DFT results

| Formula | Symmetry | System | Method | Result |
|---|---|---|---|---|
| trigonal B3GaN4 | P3m1 | - | DFT (LDA) | hole effective mass (harmonic mean over directions) 0.933 mₑ |
| monoclinic Pb6S5Te | C2/m | - | B1WC | calculated bandgap energy 0.9 eV |
| Ge5Si3 | Cm | - | DFT (LDA) | average volume per atom 21 Å³/atom |
| triclinic As2SSe3Sr | P1 | - | DFT-r2SCAN | conduction-band effective mass 0.31 mₑ |
| NaAlPH | P63mc | - | r2SCAN+D3(BJ) | calculated bandgap energy 2.8 eV |
| tetragonal Au5InP | P4/mmm | - | PET-OMat-S (machine-learned potential) | lowest ω_opt(Γ) (< 0 if imaginary) 20.41 cm-1 |
| orthorhombic Ag6BiSb | Pmm2 | - | DFT-PBEsol | average volume per atom 19 Å³/atom |
| tetragonal ordered Mg0.5Cd0.5Se0.5S0.5 | I41md | - | DFT-r2SCAN | hole effective mass (harmonic mean over directions) 0.449 mₑ; maximum zone-centre phonon frequency ω_max of the modelled cell 267.2 cm-1; ΔH_mix relative to MgCdS2 (I41/amd) and MgCdSe2 (I41/amd) 10.05 meV atom⁻¹ |
| tetragonal CuGaMg | I4mm | at the lattice parameters of MgPdGa | SCAN+rVV10 | density of states N(E) averaged over approximately EF ± 0.2 eV 0.317 states/eV per atom; ⟨vF⟩ 9.471 10⁵ m/s |
| K3Ta2BiO9 | P-3m1 | +1.5% biaxial strain in the (0001) plane | DFT-r2SCAN | lowest ω_opt(Γ) (< 0 if imaginary) 122.6 cm-1 |
| BaSr2CaSe4 | P2/m | -2% uniaxial strain along [100] | AM05 | average volume per atom 30 Å³/atom |
| cubic ordered Si0.75Sn0.25 | Pm-3m | - | DFT-PBEsol | ⟨vF⟩ 10.85 10⁵ m/s; direction-averaged Drude plasma frequency 12.91 eV; ρ × λ (directional average) 4.698 10⁻¹⁶ Ω m² |